DFT results

According to PBEsol ΔSCF on r²SCAN+rVV10 geometries, a Zr atom (in C9H17N2Zr; bonded to 2 N and 5 C, and to 3 O of the surface) of the adsorbed product of the step O-H* + ZrCp(NMe2)3 → O-Zr(C5H5)(NMe2)2* + HNMe2 on (001)-oriented monoclinic ZrO2 after surface hydroxylation (7.5 × 10¹⁴ OH/cm² in bridging sites) (coverage 0.93 per nm²) (remark: not checked against measurements; the product may have lower forms; less sure for a transition metal in a compound) has a ΔE_B(Zr 3d5/2) referenced to Zr bonded to 3 N and 5 C in gas-phase CpZr(NMe2)3 of 0.52 eV.